First-principles data

r2SCAN+rVV10 gives a vacuum-separated HfO2 (001) slab containing 6 cation layers and constructed from the monoclinic structure (space group P21/c) (2×1 lateral cell (53 Å²), no adsorbates, 1 substitutional Ce at Hf sites, dopants in cation layer 1 from the surface) (remark: not checked against measurements) a mean effective coordination number (ECoN) of Ce of 4.3, an average bond length d_avg at the Ce site of 2.180 Å, an average q_Bader(Ce) of 2.36 e and an average change in the vectors between bonded atoms far from any dopant of 0.01 Å.